compound  symmetry  method  formation energy [eV per atom]
InGeAs  Imm2  r²SCAN+rVV10  -0.17
Co2Nb3Si  Fd-3m  DFT (r2SCAN)  -0.34